r²SCAN+rVV10 predicts that Ta4Se9 [Cmcm] has a ρ_calc of 7.91 g cm⁻³, an E_compound − E_competing phases of 35 meV/atom, a crystal binding energy relative to isolated atoms of 5.29 eV per atom and a total DOS at the Fermi energy of 0.23 per eV per atom.